{"formula": "Co76P24 amorphous alloy (at.%)", "xc": "r²SCAN", "remark": "a learned potential made the glass", "density [g/cm³]": 7.98}
{"formula": "a-C59H41 (1.643 g/cc)", "xc": "r²SCAN+rVV10", "remark": "a learned potential made the glass", "harmonic heat capacity (100 K) [J/(g K)]": 0.272, "harmonic heat capacity (150 K) [J/(g K)]": 0.457, "harmonic heat capacity (200 K) [J/(g K)]": 0.646, "harmonic heat capacity (250 K) [J/(g K)]": 0.838, "harmonic heat capacity (300 K) [J/(g K)]": 1.03, "harmonic heat capacity (400 K) [J/(g K)]": 1.39}
{"formula": "a-(SiO2)0.827(Y2O3)0.117(TiO2)0.056", "xc": "a learned potential", "density [g/cm³]": 2.832, "number density [atoms/nm³]": 68.426, "mean coordination of the cations": 4.494}
{"formula": "a-Ga10Ge5Se85 (at.%)", "xc": "r²SCAN+D3", "remark": "a learned potential made the glass", "formation energy [eV/atom]": -0.111}